r2SCAN ΔSCF on HSE06 geometries predicts that a Si atom (bonded to 4 C at 1.86 to 1.89 Å; 2.6 Å from the defect's centre; 4.7 Å into the 4H-SiC from the interface) at interstitial H (charge +1; 2.9 Å into the 4H-SiC from the interface) in a stack of SiO2 on 4H-SiC(1-100) (remark: atoms' shifts narrowly missed their lab check; one small model of the interface; the frozen core made Si's shifts 12% too large in test molecules) has an E<sub>B</sub>(Si 2p) − ⟨E<sub>B</sub>⟩(Si 2p inside defect-free 4H-SiC) of 0.42 eV.
binary-encounter-Bethe (BEB) theory on G0W0 levels//ωB97X-D3(BJ) predicts that gaseous Si(OMe)3(Me-amd) (name: (N,N'-dimethylacetamidinato)trimethoxysilane) (remark: this method missed its lab check) has a σ<sub>max</sub> (total electron-impact ionization) of 33.2 Å².
DD-r2SCAN gives Au on Si's site next to interstitial F in diamond cubic Si [Fd-3m] (in its lowest form at each charge) (remark: the spin is unsure) an algebraically smallest eigenvalue of P<sub>ij</sub>, the elastic dipole tensor, in the 0 charge state (positive if the crystal expands) of 5.0 eV, a median of the three elastic dipole tensor eigenvalues for the defect with charge 0 (positive when the crystal tends to expand) of 5.7 eV and a maximum eigenvalue of the elastic dipole tensor P<sub>ij</sub> for q = 0 (positive = expansive) of 19.3 eV.
r2SCAN+rVV10 predicts that the reaction P(SiH3)3(g) + Cl* → P(SiH3)2* + SiH3Cl(g) (exchange with a surface group; the two bonds swap partners) at a surface Ge atom on Ge(111) surface with Cl termination (1.25 nm² surface cell) (remark: not checked against measurements; a higher saddle may lie on the way; the saddle covers only part of the step) has a barrier height referenced to the adsorbed state of 1.89 eV, an E<sub>TS</sub> − E(separated reactants) of 1.58 eV, a reverse barrier from the adsorbed products of 1.79 eV and an effective energy barrier including the desorption step (largest climb from any state to any later state) of 1.89 eV.
r2SCAN + T-matrix and Boltzmann transport gives Ca on the Ga site (Ca<sub>Ga</sub>) in rhombohedral ZnInGaO<sub>4</sub> (zinc indium gallium oxide) [R3m] (modeled as ordered, q = -1 defects at 1E20/cm³, no phonon scattering by electrons or holes) (remark: this method missed its lab check on dopants that give free carriers; the real, disordered material conducts heat much less well) an average inverse relaxation time for phonon-defect scattering at 1.5 THz (mass term only) of 0.094 ns⁻¹ and an average inverse relaxation time for phonon-defect scattering at 4 THz (mass term only) of 1.6 ns⁻¹.
r2SCAN+rVV10 predicts that the etch step Cl2(g) → Cl (on 1 O) + Cl (on 1 W) (Cl2 breaking its Cl-Cl bond) on bare monoclinic WO3(001) (1.08 nm² cell) has a zero-point energy contribution to the activation energy from the adsorbed state of -0.01 eV, a zero-point energy correction to the transition-state energy, relative to the separated reactants of 0.02 eV, a ΔZPE_ads (before reaction) of 0.02 eV and a ΔE<sub>ZPE</sub> for the reaction, from isolated reactants to product of 0.04 eV.
ωB97M-V/SMD//B3LYP-D4 with no outer waters predicts that the stepwise complex formation reaction [RuBr(H<sub>2</sub>O)<sub>5</sub>]²⁺ + Br⁻ ⇌ [RuBr<sub>2</sub>(H<sub>2</sub>O)<sub>4</sub>]⁺ + H<sub>2</sub>O in aqueous medium (remark: this method missed its lab check; the method's mean absolute error on like measurements is 9.3 log units) has a log stability constant (log₁₀ K) at 25 °C of 10.6 and a ΔG°_rxn(25 °C) of -60.5 kJ/mol.
LAK on r2SCAN geometries predicts that an O atom (bonded to 1 In and 3 Zn; 3.51 Å from the defect) at an O vacancy holding one H (charge +1; as H on metal; the missing O was bonded to 2 In and 1 Zn; nearest metals Zn at 2.0 Å, In at 2.1 Å, In at 2.5 Å, Zn at 2.8 Å and Zn at 3.2 Å) in a-InZnO (In:Zn = 1:5) (remark: such values missed their lab check; a learned potential made the glass) has a ¹⁷O quadrupole coupling C_Q (eQV_zz/h) of -2.15 MHz.